Calculated properties

crystal & space group & theory & conduction-band effective mass [mₑ] \\
\hline
Cs2Be2Br5Cl & Cm & DFT (PBEsol) & 0.35 \\
Cl$_{6}$Rb$_{2}$S & Fm$\bar{3}$m & mTASK & 0.81 \\